Computed values

Q: What does LAK give for a neutral Cl vacancy (7-fold site) in KCsCl2 [P21/m, #11] (32-atom cell, from the pure elements) (remark: doubtful: it includes the strain energy of another functional's geometry)?
A: The formation enthalpy is 4.8 eV.